Calculated properties

| Formula | Method | Remark | Thermochemical threshold energy at 0 K [eV] |
|---|---|---|---|
| the gas-phase dissociative ionization e⁻ + ZnCl2(NMe3) → ZnCl(NMe3)⁺ + Cl + 2 e⁻ | PBE0-D3(BJ)//ωB97X-D3(BJ) | not checked against measurements | 10.38 |